With TASK, we obtain for O interstitial near the SiO2/Si3N4 interface (0.5 Å into the amorphous SiO2 from interface 2, bonded to 2 Si at charge +2, bonded to 2 Si at charge -2) (remark: one site in one model; shallow levels aren't counted; includes a wider rearrangement of the stack; its depth differs with its charge) a q(EF = E_VBM), a-Si3N4 of 1 e and a stable charge q with the Fermi energy at the amorphous Si3N4 conduction-band edge of -2 e.